Simulation summary

Q: What does r2SCAN give for a H–Si defect pair (H_i–Si_Ge) in rutile GeO2 (charge +1) (remark: such values missed their lab check)?
A: The initial-state Ge 2p core-level binding energy shift relative to the pristine crystal for an atom 3.0 Å from the defect center is 0.35 eV, the average change in oxygen 1s binding energy from its perfect-crystal value for 2 atoms 3.1 Å from the defect center (initial-state approximation) is 0.38 eV, the initial-state Ge 2p core-level binding energy shift relative to the pristine crystal for an atom 3.6 Å from the defect center is 0.35 eV, the initial-state O 1s core-level binding energy shift relative to the pristine crystal for an atom 3.6 Å from the defect center is 0.55 eV and the average change in oxygen 1s binding energy from its perfect-crystal value for 2 atoms 3.7 Å from the defect center (initial-state approximation) is 0.42 eV.

Task: estimate the r2SCAN result for a P–B defect pair (P_Ge–B_Ge) in Ge-I (at the measured lattice, charge 0) (remark: such values missed their lab check; one k-point can split like atoms by about 0.3 eV).
Answer: average change in germanium 2p binding energy from its perfect-crystal value for 3 atoms 2.7 Å from the defect center (initial-state approximation) 0.00 eV, average change in germanium 2p binding energy from its perfect-crystal value for 3 atoms 3.0 Å from the defect center (initial-state approximation) 0.44 eV, average change in germanium 2p binding energy from its perfect-crystal value for 6 atoms 4.1 Å from the defect center (initial-state approximation) -0.05 eV, average change in germanium 2p binding energy from its perfect-crystal value for 2 atoms 4.9 Å from the defect center (initial-state approximation) -0.02 eV, average change in germanium 2p binding energy from its perfect-crystal value for 3 atoms 5.1 Å from the defect center (initial-state approximation) 0.12 eV and average change in germanium 2p binding energy from its perfect-crystal value for 2 atoms 5.7 Å from the defect center (initial-state approximation) -0.10 eV

Task: estimate the r2SCAN result for an O–P defect pair (O_i–P_Ge) in zinc-blende SiGe (an ordered alloy, charge +1) (remark: such values missed their lab check; one k-point can split like atoms by about 0.3 eV).
Answer: initial-state Ge 2p core-level binding energy shift relative to the pristine crystal for an atom 5.2 Å from the defect center 0.22 eV